Computed values

## hcp Rh [P63/mmc], -1% uniaxial strain along [0001]
r2SCAN results
remark: doubtful
mean Fermi velocity ⟨vF⟩: 3.863 10⁵ m/s
energy relative to the unstrained structure: 1.103 meV atom⁻¹